compound	symmetry	case	theory	remark	result
MoZn3	Pm-3m	(111) surface, 6.6 Å film	r2SCAN	-	density of states within about 0.2 eV of the Fermi energy 0.863 states/eV per atom
Sc₃Ir₂NiSn₃	No. 189	-	r²SCAN+rVV10	doubtful	density of states within about 0.4 eV of the Fermi energy 0.265 states/eV per atom
karrooite (magnesium dititanate)	No. 63	substitutional W impurity at the Mg site, 1 out of 6	PBEsol	doubtful: the moment doesn't fit the electron count, so bands are partly filled on this k-mesh	total spin magnetic moment of the cell 3.44 Bohr magnetons; maximum site-projected spin moment 0.745 Bohr magnetons
PdNi4Cu3	P2/c	Ag substituting for Pd, 1 in 4	r2SCAN	-	density of states within about 0.4 eV of the Fermi energy 0.872 states/eV per atom; total spin magnetic moment of the cell 10.5 Bohr magnetons; maximum site-projected spin moment 0.719 Bohr magnetons